| Compound | System | Functional | Distance between the central Ge and the leaving Si [Å] |
|---|---|---|---|
| the second intermediate in the aqueous cleavage of the Ge-Si bond of GeH2(SiH3)-SiH3 (a cluster model of SiGe) by F⁻ | 6 further explicit waters, etchant at 1 mol/L, direct path with no adduct; at this point: with the bond broken and a new group on the center | B3LYP-D4/C-PCM | 4.967 |
| intermediate in the aqueous oxidation of the Ge-Si bond of GeH(SiH3)2-SiH3 (a cluster model of SiGe) by H2O2 with F⁻ | 3 further explicit waters, etchant at 1 mol/L, its parts already together, multistep oxidation; at this point: with the bond whole | B3LYP-D4/C-PCM | 2.611 |